DFT-r2SCAN gives Li2Nb4O11 (C2/c) a theoretical least direct gap slope with log volume of -2.35 eV and a hydrostatic bulk modulus of 144 GPa.
r2SCAN+rVV10 gives SrCa2SnSe4 (P2/m) a theoretical least direct gap slope with log volume of 0.30 eV and a hydrostatic bulk modulus of 52.1 GPa.
r2SCAN+rVV10 predicts that AlSiS (R-3m) has a theoretical least direct gap slope with log volume of -2.15 eV and a hydrostatic bulk modulus of 36.6 GPa.
DFT-r2SCAN predicts that RhP3O9 (Cc) has a theoretical least direct gap slope with log volume of -3.20 eV and a hydrostatic bulk modulus of 71.5 GPa.